Computed values

At the TM level, a (100)-oriented surface of Y-Ir compound Y₃Ir [Pnma] (3.6 Å film) (remark: doubtful: it includes the strain energy of another functional's geometry) shows an E_surf of 1.5 J/m².